the reaction Mo(C6H6)2* → Mo(cyclo[CCHCHCHCHCH])(C6H6)* + H* on Mo/N-terminated β-Mo2N(001)
functional: rev-vdW-DF2
remark: this method missed its lab check; an adsorbed state has a lower form, perhaps behind a barrier
barrier height from the adsorbed reactant to the transition state: 0.28 eV

C$_2$H$_2$_ad → CHC_ad + H_ad on the (010) facet of ScSi terminated by both Sc and Si (axis lengths c < a < b)
functional: rev-vdW-DF2
remark: this method missed its lab check
barrier height from the adsorbed reactant to the transition state: 0.97 eV
E$_a$,app (from the gas-phase reactant): -1.13 eV

the reaction cyclo[CH(CH2CH3)CH2CH2CH2CH2]* → cyclo[C(CH2CH3)CH2CH2CH2CH2]* + H* on Ir(100)
functional: optB88-vdW//rev-vdW-DF2
remark: the same calculation in rev-vdW-DF2 missed its lab check
barrier height from the adsorbed reactant to the transition state: 0.76 eV
E$_a$,app (from the gas-phase reactant): -0.26 eV

reaction Ni(Me-amd)2* → Ni(Me-amd)* + Me-amd* on Al-terminated NiAl(100), Me-amd: N,N'-dimethylacetamidinate
functional: r²SCAN+rVV10//rev-vdW-DF2
remark: the same calculation in rev-vdW-DF2 missed its lab check
barrier height from the adsorbed reactant to the transition state: 0.27 eV
E$_a$,app (from the gas-phase reactant): -6.40 eV

*MoBr$_4$ → *MoBr$_3$ + *Br on Mo(110) predosed with zinc to 14.3 atoms nm⁻², in-plane cell area 1.12 nm²
functional: optB88-vdW//rev-vdW-DF2
remark: the same calculation in rev-vdW-DF2 missed its lab check on clean surfaces' barriers
barrier height from the adsorbed reactant to the transition state: 0.51 eV
E$_a$,app (from the gas-phase reactant): -1.98 eV

the reaction Al(CH3CH(CH2)CH3)2Br* → Al(CH3CH(CH2)CH3)2* + Br* on Al-terminated D023-ZrAl3(110)
functional: optB88-vdW//rev-vdW-DF2
remark: the same calculation in rev-vdW-DF2 missed its lab check; a lower path, on which other bonds change too, may exist
barrier height from the adsorbed reactant to the transition state: 0.17 eV
E$_a$,app (from the gas-phase reactant): -1.59 eV

reaction Ta(NH2)Cp(CO)2* → TaCp(CO)2* + NH2* on N-terminated ε-TaN(10-11)
functional: r²SCAN+rVV10//rev-vdW-DF2
remark: the same calculation in rev-vdW-DF2 missed its lab check; further bonds break past the saddle
barrier height from the adsorbed reactant to the transition state: 0.51 eV

the reaction Zr(CH3O)(CH3)* → Zr(CH3)* + CH3O* on Si-terminated ZrSi2(021) (axes c < a < b)
functional: rev-vdW-DF2
remark: this method missed its lab check; the barrier may be too low, as DFT didn't follow the whole path
barrier height from the adsorbed reactant to the transition state: 0.98 eV

Al(CH$_3$)I* → Al(CH$_3$)* + I* on Cu(111)
functional: r²SCAN+rVV10//rev-vdW-DF2
remark: the same calculation in rev-vdW-DF2 missed its lab check; a bond is so stretched that an adsorbate may be little more than its pieces
barrier height from the adsorbed reactant to the transition state: 0.06 eV

formation of cyclo[CH$_2$CH$_2$CH$_2$CH$_2$CH$_2$CH]* and H* from cyclo[CH$_2$CH$_2$CH$_2$CH$_2$CH$_2$CH$_2$]* on the RuAl(110) facet with Al/Ru termination
functional: rev-vdW-DF2
remark: this method missed its lab check
barrier height from the adsorbed reactant to the transition state: 0.69 eV
E$_a$,app (from the gas-phase reactant): -0.06 eV

dissociation of adsorbed CoCl$_2$ into adsorbed CoCl and Cl on N(CH$_3$)$_2$-precovered Co/Si-terminated CoSi(100) (3.4 N(CH$_3$)$_2$/nm²), in-plane cell area 1.17 nm²
functional: optB88-vdW//rev-vdW-DF2
remark: the same calculation in rev-vdW-DF2 missed its lab check on clean surfaces' barriers
barrier height from the adsorbed reactant to the transition state: 0.37 eV
activation energy of the reverse reaction from the separately adsorbed products: 1.05 eV
E$_a$,app (from the gas-phase reactant): -2.91 eV
ΔΔE_TS (covered − clean, each vs. gas phase): 0.31 eV

reaction Cu(Me-amd)* → Cu* + Me-amd* on Al-terminated θ-CuAl2(001) precovered with 6.8 CH3 per nm², 1.46 nm² cell, Me-amd: N,N'-dimethylacetamidinate
functional: RPBE//rev-vdW-DF2
remark: the surface itself rearranges; the layer rearranges into a higher form than its reference, and a lower one may exist; the saddle has no imaginary mode on a rigid slab
barrier height from the adsorbed reactant to the transition state: 0.57 eV

reaction Rh(C2H4)2(acac)* → Rh(CH3C(O)CHC(CH2)O)(C2H4)2* + H* on Rh(111) precovered with 6.4 CH3 per nm², 1.57 nm² cell, acac: acetylacetonate
functional: rev-vdW-DF2
remark: this method missed its lab check on clean surfaces' barriers; the barrier may be too high, as the path starts above the reactants' lowest state
barrier height from the adsorbed reactant to the transition state: 1.02 eV

O atom transfer from adsorbed CO$_2$ to the Al-terminated Ni$_2$Al$_3$(10$\bar{1}$1) surface, leaving CO*
functional: rev-vdW-DF2
remark: this method missed its lab check
barrier height from the adsorbed reactant to the transition state: 0.67 eV
E$_a$,app (from the gas-phase reactant): -1.21 eV

the reaction Ru(acac)3* → Ru(CH3C(O)CHC(CH2)O)(acac)2* + H* on Ru(0001) precovered with 15.7 Si per nm², 1.59 nm² cell, acac: acetylacetonate
functional: r²SCAN+rVV10//rev-vdW-DF2
remark: the same calculation in rev-vdW-DF2 missed its lab check on clean surfaces' barriers; the search may have missed a lower arrangement of the layer
barrier height from the adsorbed reactant to the transition state: 0.69 eV
activation energy of the reverse reaction from the separately adsorbed products: 3.87 eV
E$_a$,app (from the gas-phase reactant): -0.66 eV

reaction SiH$_3$N(CH$_3$)$_2$* → N(CH$_3$)$_2$* + SiH$_3$* on Ni/Si-terminated NiSi(111) precovered with 6.9 Cl per nm², in-plane cell area 1.16 nm²
functional: RPBE//rev-vdW-DF2
remark: the layer rearranges into a higher form than its reference, and a lower one may exist; only an estimate, as no saddle converged; the reactant is unbound in this method, so this means little
barrier height from the adsorbed reactant to the transition state: 2.11 eV